β-gallium oxide, Be(Ga), 4i site, CN = 4 (O), mean d = 1.85 Å by HSE06 → nearest-neighbor Be-O distance (charge state +3) 1.59 Å, displacement of Be from the lattice site in charge state +3 1.68 Å, nearest-neighbor Be-O distance (charge state +2) 1.54 Å, displacement of Be from the lattice site in charge state +2 0.43 Å, nearest-neighbor Be-O distance (charge state +1) 1.57 Å, displacement of Be from the lattice site in charge state +1 0.40 Å
Rh(CH3NC(CH2)NCH3) adsorbed on Si-terminated MnP-type RhSi(011) (axes b < a < c) by RPBE//rev-vdW-DF2 (remark: the same calculation in rev-vdW-DF2 missed its lab check) → formation energy ΔE_f with respect to solid rhodium and gaseous CH₄, NH₃ and H₂ 5.50 eV
coincidence interface of B20 CoSi(001) with Ti(0001), 6:15 interface supercell, azimuthal rotation 0°, misfit strain of 3.4% and -0.5% taken up by Ti by r²SCAN (remark: an idealized interface; the partner is strained, as a thick film wouldn't be; the partner has distorted; the interface was relaxed in a higher electronic state) → shortest Co–Ti interatomic distance across the interface 2.24 Å, shortest Si–Ti interatomic distance across the interface 2.48 Å
an O vacancy in a stack of monoclinic HfO2(010) between Mo(110) electrodes, 2.2 Å from the electrode's outer plane at interface 2, at a site bonded to 2 Hf + 1 Mo, 9.4×10¹³ per cm² by HSE06 (remark: one site in one model) → Bader electron transfer from the defect to the electrode 0.77